Simulation summary

| compound | symmetry | case | functional | remark | result |
|---|---|---|---|---|---|
| thermal ALD of RhAl on Al/Rh-terminated RhAl(110) from Rh(Me-amd)(CO)2, then AlI3, then H2 | - | doses: 10 Pa for 2 s then 100 Pa for 10 s then 100 Pa for 10 s, with 5 s purges, Me-amd: N,N'-dimethylacetamidinate | a mean-field microkinetic model on RPBE//rev-vdW-DF2 (worse than guessing on published processes) | this model missed its lab check; growth from the precursor alone may be false; the precursor already loosens a ligand as it lands; the model has no sink for the precursor's carbon, so any that stays limits growth; unlimited, CVD-like growth from an endless supply of gas, off the film's composition, with solid C favoured | net growth per cycle of aluminum at a deposition temperature of 100 °C 0.015 atoms/nm²; net growth per cycle of rhodium at a deposition temperature of 100 °C 2.4 atoms/nm²; net growth per cycle of aluminum at a deposition temperature of 200 °C 4.0 atoms/nm²; net growth per cycle of rhodium at a deposition temperature of 200 °C 590 atoms/nm²; net growth per cycle of aluminum at a deposition temperature of 300 °C 190 atoms/nm²; net growth per cycle of rhodium at a deposition temperature of 300 °C 9400 atoms/nm² |
| low-density a-InGaZnO₄ (ρ = 5.24 g/cm³) | - | 11 non-hydroxyl O atoms (those within 4 Å of the defect) at interstitial H (charge -1; as a hydroxyl; nearest metals Zn at 2.3 Å, Zn at 2.6 Å, In at 2.9 Å, In at 3.0 Å and In at 3.3 Å) | r²SCAN | not checked against measurements; a learned potential made the glass; metals trap two of the electrons, and in HSE06 such forms are almost never as stable as charge +1; without the cell's charged background, about 0.2 eV higher per unit of positive charge | average initial-state O 1s BE shift vs. the same atoms in the defect-free cell 0.02 eV |
| dissociative electron ionisation of an isolated RuOBr₃ molecule into RuOBr₂⁺, atomic bromine and 2 outgoing electrons | - | - | ωB97M-V//ωB97X-D3(BJ) | not checked against measurements | E_th (thermochemical, 0 K) 11.28 eV |
| bare TiN(100) | - | F atom (in C4F5; bonded to C, and to Ti of the surface) of reacted hexafluorobutadiene (split into C4F5 (on Ti) and F (on Ti)), coverage 0.86 per nm² | RPBE ΔSCF on r2SCAN+rVV10 geometries | not checked against measurements; other products may be lower | F 1s core-electron binding energy (CEBE) shift vs. isolated C₄F₆ (F attached to C, 1.35 Å from the adjacent heavy atom), with the work function of the surface without adsorbate added -3.55 eV |
| first intermediate in the aqueous oxidation of the Ga-P bond of Ga(OH)2(H2O)-PH2 (a cluster model of GaP) by Br2 | - | 3 further explicit waters, etchant at 1 mol/L, multistep oxidation; at this point: with the bond whole and no new group other than water on the metal after the oxidant has split | ωB97M-V/SMD//B3LYP-D4 | - | WBI(Ga–P_leaving) 0.58; IAO net charge q(Ga) of the central atom 1.23 e; q_IAO(leaving P) 0.43 e |
| otherwise H-passivated Si(001)-2×1 surface | - | reaction SiH4(g) → SiH3* + H* (dissociative adsorption) at neighbouring atoms of two dimers in one row (bare Si and bare Si), surface supercell of 2.36 nm² | transition-state theory on rev-vdW-DF2//r2SCAN+rVV10 | r2SCAN+rVV10 missed its lab check on barriers; the saddle may be that of another motion | log10 of the reaction rate per free site in s⁻¹ from the gas at 1 Torr and 600 °C 4.8; log10 of the reaction rate per free site in s⁻¹ from the gas at 1 Torr and 800 °C 4.6; log10 of the reaction rate per free site in s⁻¹ from the gas at 1 Torr and 1000 °C 4.5 |
| isolated neutral N–Fe atom pair | - | most stable electronic state found within the spin-unrestricted approach | scalar-relativistic Hartree-Fock | unlike r2SCAN's | net number of unpaired spins at a separation of 1.4 Å 5 |
| Rh₆MgP₄ | P6̄m2 | at the r2SCAN equilibrium geometry | r2SCAN + Boltzmann transport with a constant relaxation time | this method missed its lab check on Hall coefficients for a constant mean free path; the mean Hall coefficient's sign depends on the scattering that is assumed | low-field ordinary Hall constant at 295 K for a field applied along the a direction (positive if hole-like) -4.06 ×10⁻¹⁰ m³/C; low-field ordinary Hall coefficient R_H at 295 K for B ∥ c 1.15 ×10⁻¹⁰ m³/C; ordinary R_H at 295 K (low-field limit, directional average, negative if electron-like) -2.32 ×10⁻¹⁰ m³/C |
| amorphous In-Ga-Zn oxide (In:Ga:Zn = 2:2:1) | - | O atom (neighbours Ga at 1.85 Å (which has 4 O), Ga at 1.85 Å (4 O), In at 2.15 Å (5 O)), defect-free, quenched sample 4 | HSE06 ΔSCF on r2SCAN geometries | not checked against measurements; a learned potential made the glass | oxygen 1s core-level binding energy minus its mean value in the film without defects 0.39 eV |
| non-polar orthorhombic HfO₂ (space group Pbcn) | - | epitaxially strained to the (001) plane of the polar phase at -1% biaxial strain, in its own lowest-energy orientation | GGA-PBEsol | not checked against measurements | energy relative to the polar o-phase (Pca2_1) film 55.4 meV per formula unit |
| polar Pca2₁ phase of HfO₂ with 12.5 cat.% Sc and F on 6.25% of anion sites | - | zero stress, single Hf₂₈Sc₄O₆₀F₄ SQS, single domain, axis 1 ∥ long axis, axis 3 ∥ P (fluorite reference) | r2SCAN+rVV10 | not checked against measurements | piezoelectric stress coefficient e33 -1.18 C/m2; piezoelectric stress coefficient e31 -1.44 C/m2; piezoelectric stress coefficient e32 -1.37 C/m2; piezoelectric stress coefficient e15 -0.26 C/m2; piezoelectric stress coefficient e24 0.51 C/m2 |
| bare RuAl (110) substrate | - | surface Ru atom (bonded to H, 6 Al and 4 Ru, and to 2 B of the adsorbate; 0.2 Å above the adsorbate-free surface's top heavy atom) beside reacted B2H6 (split into B2H4 (on Ru) and 2 × H (on Ru)), adsorbate coverage of 1.00 per nm² | r2SCAN ΔSCF on r2SCAN+rVV10 geometries | its lab check passed, but had no case like this; other products may be lower | ΔE_B(Ru 3d5/2) relative to the substrate line 0.64 eV; Ru 3d5/2 CLS in the initial-state approximation, relative to the substrate peak 0.53 eV; Ru 3d5/2 final-state shift vs. the substrate line 0.11 eV |
| atomic Cl/AlN(101̄0), clean surface | - | 1.08 adsorbates per nm² | r2SCAN+rVV10 | - | length of the shortest adsorbate-to-surface Cl-Al bond 2.13 Å |
| gaseous Rh(OH)2 | - | name: dihydroxorhodium | ωB97X-D3(BJ) | - | vibrational zero-point energy 0.670 eV; smallest harmonic wavenumber 128 cm^-1; highest normal-mode frequency (harmonic) 3915 cm^-1 |
| α-cristobalite SiO2(101) with 4.9 single silanols per nm² | - | etch step (*O)SiF3 + PF5(g) → *OPF4 + SiF4(g) (PF5 breaking the last Si-O back bond; once the site has reacted with 2 HF), 1.63 nm² cell | transition-state theory on rev-vdW-DF2//r2SCAN+rVV10 | r2SCAN+rVV10 missed its lab check on barriers | log10 of the reaction rate per free site in s⁻¹ from the gas phase at 1 Torr and 25 °C -29.1; log10 of the reaction rate per free site in s⁻¹ from the gas phase at 1 Torr and 250 °C -17.5; log10 of the reaction rate per free site in s⁻¹ from the gas phase at 1 Torr and 600 °C -11.2; decadic logarithm of the barrier-crossing rate constant in s⁻¹ from the adsorbed state at 25 °C -21.7; decadic logarithm of the barrier-crossing rate constant in s⁻¹ from the adsorbed state at 250 °C -8.7; decadic logarithm of the barrier-crossing rate constant in s⁻¹ from the adsorbed state at 600 °C -1.8 |
| rutile SnO2 | P42/mnm | Mg on Sn's site, with the pure elements as reservoirs | rev-vdW-DF2 with HSE06 band edges | not checked against measurements | formation energy with the Fermi level at midgap 1.46 eV; energetically most favorable charge state, Fermi level halfway between VBM and CBM -1 e |
| an isolated pair of neutral Tc and Au atoms | - | lowest electronic state found, spin-unrestricted | scalar-relativistic r2SCAN | - | expectation value of the total spin-squared operator S² at r = 1.5 Å 6.01; expectation value of the total spin-squared operator S² at r = 1.6 Å 6.01; expectation value of the total spin-squared operator S² at r = 1.8 Å 6.01; expectation value of the total spin-squared operator S² at r = 2 Å 12.03; expectation value of the total spin-squared operator S² at r = 2.2 Å 12.03 |
| the gas-phase dissociative electron attachment e⁻ + BH2(CF3) → BH(CF3)⁻ + H | - | - | r2SCAN-D4//ωB97X-D3(BJ) | not checked against measurements; a ground state's spin is unsure | E_th (thermochemical, 0 K) 2.94 eV |
| hydrogen diffusion from below toward the Cu(110) surface | - | hydrogen coverage 1.8 nm⁻², from the most favorable site 2.15–4.3 Å beneath the surface to the most favorable one at most 2.15 Å beneath it, neglecting quantum tunneling | RPBE + harmonic transition-state theory on rescaled rev-vdW-DF2 geometries and vibrations | - | log₁₀ k (T = 200 °C, k in s⁻¹) 9.1; log₁₀ k (T = 300 °C, k in s⁻¹) 9.8; log₁₀ k (T = 400 °C, k in s⁻¹) 10.2 |
| gas-phase dissociation WOCl4(NHMe2)⁻ → WOCl3(NHMe2)⁻ + Cl | - | - | ωB97M-V//ωB97X-D3(BJ) | not checked against measurements; far from the other functionals; a ground state's spin is unsure | ΔE of dissociation at 0 K 4.03 eV |
| BaSnO₃ perovskite | - | (110) film at +2% biaxial strain, space group Ibam, pseudocubic axes a ≤ b | GGA-PBEsol | the same calculation in PBEsol on the r2SCAN+rVV10 structure missed its lab check; its symmetry isn't settled; the gap is narrow, which makes responses unsure | optical dielectric constant along the a axis 5.22; ion-clamped dielectric constant along b 5.22; ε_∞ along c 5.26 |
| otherwise hydrogen-terminated 4H-SiC(0001) surface with steps one bilayer high | - | reaction CH3* + H* → CH4(g) (recombinative desorption) at two neighbouring atoms of a step's edge (C-CH3 and C-H), surface supercell of 2.62 nm² | r2SCAN+rVV10 | the saddle covers only part of the step | d(C–H) at the TS (bond formed) 1.41 Å; TS bond length of the C–C bond that is cleaved 4.07 Å; TS bond length of the C–H bond that is cleaved 1.32 Å; minimum possible magnitude of the imaginary frequency at the saddle point 1527 cm^-1 |
| dissociative electron ionisation of an isolated SeOF₄ molecule into SeOF₃⁺, atomic fluorine and 2 outgoing electrons | - | - | CCSD(T)//ωB97X-D3(BJ) | not checked against measurements | E_th (thermochemical, 0 K) 13.30 eV |
| P42/nmc Al:HfO₂ (12.5% Al on the cation sublattice, 3.12% compensating V_O on the O sublattice, dopants filling adjacent (010) cation planes in sequence, indexed in the polar-phase cell) | - | Hf₂₈Al₄O₆₂ cell at its equilibrium lattice parameters | r2SCAN+rVV10 | not checked against measurements | theoretical E_gap (counting any defect levels) 4.7 eV |
| the gas-phase dissociation MoO2Cl(OiPr)⁻ → MoO2(OiPr) + Cl⁻ | - | - | ωB97M-V//ωB97X-D3(BJ) | not checked against measurements | ΔE of dissociation at 0 K 2.67 eV |
| GaN, layered hexagonal, buckling suppressed by constraint, Er dopant on 41.7% of cation sites | - | unstressed, disorder represented by a single Ga₂₈Er₂₀N₄₈ quasirandom cell | r2SCAN+rVV10 | - | V per cation 26.69 Å³; lattice parameter ratio c/a 1.320 |
| reaction BC* → B* + C* on Si-terminated C54-TiSi2(111) | - | - | harmonic transition-state theory on RPBE//rev-vdW-DF2 | the saddle has no imaginary mode on a rigid slab; the surface itself rearranges | log₁₀ of the forward rate constant k_f (s⁻¹) at 200 °C -4.5; log₁₀ of the forward rate constant k_f (s⁻¹) at 300 °C -1.4; log₁₀ of the forward rate constant k_f (s⁻¹) at 400 °C 0.8 |
| β-Si3N4(0001) with 6.0 OH and 6.0 NH per nm², carrying the product of O-H* + Ru(EtCp)2 → O-Ru(EtCp)* + EtCpH | - | reaction Ru(EtCp)* + H2 → RuH(EtCp)* + H* (with that H on an atom that held the fragment), 1.50 nm² cell | rev-vdW-DF2//r2SCAN+rVV10 | not checked against measurements; includes a rearrangement of the surface; the slab has a lower form | activation barrier relative to the adsorbed state 1.03 eV |
| gas-phase reaction HfCl3(NMe2) → HfHCl3 + MeN=CH2 | - | - | transition-state theory on ωB97M(2)//PBE0-D3(BJ) | not checked against measurements; the saddle lies below the separated products | log10 k_uni (s⁻¹) in the high-pressure limit at 200 °C -8.2; log10 k_uni (s⁻¹) in the high-pressure limit at 300 °C -4.4; log10 k_uni (s⁻¹) in the high-pressure limit at 400 °C -1.8 |
| 2H-molybdenum(IV) sulfide | - | N_{S}-Hᵢ complex, 2H polytype, at the measured lattice, charge 0, atom: S with 3 Mo at 2.40 to 2.42 Å, 3.2 Å from the defect | HSE06 ΔSCF on r2SCAN geometries | such values missed their lab check, which had only other elements | S 2p BE shift vs. pristine crystal -0.06 eV |
| rearranged form of bare β-Ga2O3(010), after replacing 10.2 O per nm² by S | - | reaction O(surface) + 1/2 S2(g) → S(surface) + 1/2 O2(g), cell area 1.37 nm² | HSE06//r2SCAN+rVV10 | not checked against measurements; a rebuilt layer, which a real surface needn't reach | mean reaction energy between zero coverage and this coverage 1.09 eV |
| reaction GeBr₂I⁺(g) → GeBrI⁺(g) + Br(g) | - | - | ωB97M-V//ωB97X-D3(BJ) | not checked against measurements | ΔE of dissociation at 0 K 2.80 eV |